Calculated properties

| Compound | Case | Theory | Remark | ¹⁷⁷Hf Fermi contact hyperfine interaction [MHz] | ¹⁷⁷Hf anisotropic hyperfine parameter b (A∥ = a + 2b) [MHz] |
|---|---|---|---|---|---|
| monoclinic HfO2 | Y_Hf–Ta_Hf, charge -1, spin 1/2, about C1 symmetry, nucleus: Hf with 7 O at 2.01 to 2.28 Å, 3.4 Å from the atom with the most spin | hybrid DFT (HSE06) | hardly checked against measurements for such a metal; the isotropic part lacks core polarization | 4.67 | 0.58 |